Crystal & Space group & Theory & Debye temperature Θ$_{D}$ from the average sound velocity [K] \\
\hline
GeHf$_{2}$Te$_{3}$ & P$\bar{3}$m1 & HSE06 hybrid DFT & 153.9 \\
Sr$_{2}$H$_{2}$BrI & P4mm & GGA-PBEsol & 232.6 \\
ordered Mg$_{0.25}$Cd$_{0.75}$Se$_{0.25}$Te$_{0.75}$ & P3m1 & GGA-PBEsol & 164.9 \\
TaNbCrRu & P4mm & GGA-PBEsol & 383.6 \\
Fr2Na3I2Br3 & C2/m & GGA-PBEsol & 120.6 \\
CaAuAs & P$\bar{6}$m2 & optPBE-vdW & 203.3 \\
ordered AgI$_{0.75}$Br$_{0.25}$ & I$\bar{4}$2m & GFN1-xTB (tight binding) & 129.6 \\
In$_{2}$Ga$_{2}$Al$_{3}$As$_{7}$ & R3m & GGA-PBEsol & 313.0 \\